With G0W0 with spin-orbit coupling, we obtain for MoMg3O6 [R3] a calculated VBM–CBM gap of 4.5 eV.
Calculations on BaCaI4 [P2/c] with DD-r2SCANH with spin-orbit coupling yield a calculated VBM–CBM gap of 5.6 eV.
With r2SCAN, we obtain for Ti3Al2O [P4132] a calculated VBM–CBM gap of 0.0 eV.
With HSE06, we obtain for silver tetracyanoborate (AgBC4N4) [P-43m] a calculated VBM–CBM gap of 6.0 eV.
With DD-RSH-CAM with spin-orbit coupling, we obtain for Sn3Ca2O8 [R-3m] a calculated VBM–CBM gap of 5.9 eV.
Calculations on Sn2CdBeP4 [I-4] (start: r²SCAN) with GW (G0W0@r2SCAN) yield a calculated VBM–CBM gap of 1.6 eV.
Calculations on ZnLa2O4 [Pnma] with DD-RSH-CAM with spin-orbit coupling yield a calculated VBM–CBM gap of 5.7 eV.
With HSE06, we obtain for stannite-type GaZn2CuS4 a calculated VBM–CBM gap of 2.6 eV.
With an optimally tuned hybrid, we obtain for quicklime (CaO) [Pm-3m] a calculated VBM–CBM gap of 5.3 eV. In experiments on CaO (Fm-3m), the band gap is 7.0 eV.
Calculations on Y3BiO7 [Cmcm] with HSE06 yield a calculated VBM–CBM gap of 2.9 eV.
Calculations on Be2Ge2SbP3 [C2] with HSE06 yield a calculated VBM–CBM gap of 1.1 eV.
With r2SCAN, we obtain for chalcopyrite MgSnAs2 [I-42d] a calculated VBM–CBM gap of 1.0 eV.
With HSE06, we obtain for TiLa2O5 [Pnma] a calculated VBM–CBM gap of 5.1 eV.
With r2SCAN, we obtain for Sc2O [I41/amd] a calculated VBM–CBM gap of 0.0 eV.